Task: estimate the HISS result for a free-standing 2D crystal of Ga6Se5S [Cm] (2L) (remark: doubtful).
Answer: me* 0.41 m0

Q: What does HSE06+D3 give for a sheet of Hf2SSe3 [P2/m] (2 layers)?
A: The me* is 0.36 m0.